Calculated properties

Within r²SCAN, the (100) surface of EuGa in C2/m (ending in Eu over Eu and 2 Ga) is found to have an outward relaxation of surface Eu atoms relative to the slab center of -0.16 angstrom.
Within HSE06, Cl incorporated on the S sublattice (ClS) in CsDyS<sub>4</sub> in P4/nbm (remark: further charges may be stable; 4f levels left out) is found to have an E(-1/+1) - E<sub>VBM</sub> of 0.57 eV and an E<sub>CBM</sub> - E(-1/+1) of 1.43 eV.
A vacancy on the Ru sublattice (VRu) in RuAsSe in P2<sub>1</sub> (position 2a, x/a = 0.22, y/b = 0.5, z/c = 0.96) was studied in r2SCAN with HSE06 band edges (remark: further charges may be stable), where its E(-1/0) - E<sub>VBM</sub> equals 0.83 eV, its E<sub>CBM</sub> - E(-1/0) equals 0.86 eV, its E(-2/-1) - E<sub>VBM</sub> equals 0.95 eV and its E<sub>CBM</sub> - E(-2/-1) equals 0.74 eV.
The (11-20) surface plane of Ti<sub>3</sub>TaAl<sub>2</sub> in P-3m1 (outermost layer Ti<sub>3</sub>TaAl<sub>2</sub>, subsurface Ti<sub>3</sub>TaAl<sub>2</sub>) was studied in r²SCAN, where its mean of the two principal surface stresses (tension positive) equals 1.5 N/m.
The (100) surface plane of NiPd<sub>3</sub> in P4/mmm (outermost layer NiPd, subsurface 2 Pd) was studied in r²SCAN, where its E<sub>vac</sub> − E<sub>F</sub> equals 4.43 eV.
Within HSE06, a H interstitial defect (H<sub>i</sub>) in indium monosulfide (InS) in R3m is found to have an E(-1/+1) - E<sub>VBM</sub> of 1.27 eV and an E<sub>CBM</sub> - E(-1/+1) of 0.39 eV.
The (110) surface plane of ordered Mg<sub>0.5</sub>Zn<sub>0.5</sub>Ag in Fm-3m (outermost layer MgAg<sub>2</sub>Zn, subsurface MgAg<sub>2</sub>Zn) was studied in r²SCAN, where its mean of the two principal surface stresses (tension positive) equals 1.3 N/m.
Migration of the O vacancy in rutile titania (charge state +2) was studied in CCSD(T) embedded in RPA+ (remark: In 72 sites r2SCAN's value is 1.66 eV, so it may not be converged with the cell's size; r2SCAN's value in the smaller cell, where this and the later corrections are taken, differs from the larger cell's by 0.22 eV; not checked against measurements), where its hopping barrier ΔE<sub>mig</sub> (single hop, 3rd shortest distance, d = 2.95 Å) equals 1.88 eV.